At the r2SCAN+rVV10 level, an iron substitutional on cobalt in tetragonal NbCoAl5 (P4/mmm, #123) (1 in every 4 substituted) shows a DOS near E_F (about ±0.4 eV) of 0.444 states/eV per atom. At the mBEEF level, CuPd5AuSn (Amm2) shows a DOS near E_F (about ±0.4 eV) of 0.467 states/eV per atom. At the DFT (PBEsol) level, a chlorine substitutional on nitrogen (site 5 of 7) in monoclinic Hf3Zr3NbN7 (Cm, #8) (1 in every 21 substituted) shows a DOS near E_F (about ±0.4 eV) of 0.342 states/eV per atom. According to HISS, a gold substitutional on zinc in tetragonal Ti2ZnSb3 (P-4m2, #115) (1 in every 4 substituted) has a DOS near E_F (about ±0.4 eV) of 0.444 states/eV per atom. At the v2-sregTM level, a bismuth substitutional on niobium (next to 2 C and 4 N) in monoclinic Ta2Nb2CN3 (Cm, #8) (Bi doping level: 25%) shows a DOS near E_F (about ±0.4 eV) of 0.345 states/eV per atom. At the rev-vdW-DF2 level, Cl substituting for C (next to 3 Hf and 3 Zr) in Hf3Zr2C2N3 (Cm) (1 in 6) shows a DOS near E_F (about ±0.4 eV) of 0.267 states/eV per atom. At the BEEF-vdW level, La substituting for Y in YSc2Pd4Zn (R-3m) (1 in 4) shows a DOS near E_F (about ±0.4 eV) of 0.645 states/eV per atom. At the r2SCAN+rVV10 level, a neutral lanthanum antisite on the platinum site (next to 1 Ir and 6 La) in rhombohedral La6IrCoPt2 (R3, #146) (30-atom simulation cell) shows a DOS near E_F (about ±0.4 eV) of 0.853 states/eV per atom.